{"formula": "Bi2Te3", "sg": "C2/m", "observed": "Bi2Te3 (R-3m): band gap 0.15 eV (300 K)", "xc": "r²SCAN+D4", "calculated band gap [eV]": 0.74}